DFT results

r2SCAN meta-GGA run on Pd4Pt5Rh2 [C2/m] finished: electrons per atom (filled shells, Rh 4d) = 8.1, band centre from the Fermi level (filled shells, Rh 4d) = -2.71 eV, electrons per atom (filled shells, Pd 4d) = 9.2, band centre from the Fermi level (filled shells, Pd 4d) = -2.91 eV, electrons per atom (filled shells, Pt 5d) = 8.9, band centre from the Fermi level (filled shells, Pt 5d) = -3.32 eV
r2SCAN meta-GGA run on LaRh2Zn9 [I41/amd] finished: electrons per atom (filled shells, Zn 3d) = 10, band centre from the Fermi level (filled shells, Zn 3d) = -7.49 eV